Crystal, System, Theory, Remark, Result
Ag solute at the (112̄3)[11̄00] symmetrical tilt grain boundary in hcp Ru, "Ru substitutional site, 1.7 Å off the boundary plane, 1 solute/0.83 nm²", DFT-r2SCAN, this method missed its lab check, segregation energy ΔE_seg from a bulk Ru substitutional site (negative if bound) -0.44 eV
Cl at the coincidence interface of Ru(0001) with β-Si3N4(0001), "one solute atom per 1.58 nm², matched at 25:3 surface cells, rotated by 30°, Si3N4 strained by 2.6% and 2.6%", DFT-PBEsol, "not checked against measurements; an idealized interface, with no sites tried inside the Si3N4", segregation energy at the preferred site with respect to the substitutional position in bulk Ru (negative = exothermic) -3.40 eV
platinum at the coincidence-lattice interface of ruthenium (0001) with the titanium-terminated (111) face of TiN, "solute on an Ru site 1.2 Å from the interface, one per 1.01 nm², 16:13 cell match, 13.9° rotation, TiN strain 0.3% and 0.3%", DFT-r2SCAN, "not checked against measurements; an idealized interface, with no sites tried inside the TiN", segregation energy ΔE_seg from a bulk Ru substitutional site (negative if bound) -0.49 eV